Calculated properties

## B19 RhMo
r²SCAN results
longest distance from Mo to its first shell of neighbours: 2.775 Å

## TlHSe (P1̄)
SCAN+rVV10 results
remark: doubtful: it includes the strain energy of another functional's geometry
formation energy: -0.11 eV/atom

## Zr₂PtS₃Se₃ (P3m1)
MACE-MPA-0+D3(BJ) (machine-learned potential) results
bulk modulus: 45 GPa

## AuTa (Cmme)
r2SCAN+SOC results
density of states within about 0.2 eV of the Fermi level: 0.685 states/eV per atom
mean Fermi velocity: 4.878 10⁵ m/s

## MgK2ZnH6 (Fm-3m)
B3LYP results
shear modulus (Hill average): 22.29 GPa
Young's modulus (Hill average): 56.30 GPa
elastic constant C11: 49.86 GPa
elastic constant C12: 34.49 GPa
elastic constant C44: 43.81 GPa
highest zone-centre vibration of the computed cell: 1350 cm⁻¹

## gamma-titanium aluminide (P4/mmm)
MACE-MPA-0 (machine-learned potential) results
lowest optical phonon at the zone centre (negative if imaginary): 267.6 cm⁻¹

## RhSrGe₃ (I4mm), P = 5 GPa
N12 results
volume: 18.5 Å³/atom

## ZrAl₂N₂ (R3̄m)
optB88-vdW results
density of states within about 0.2 eV of the Fermi level: 0.243 states/eV per atom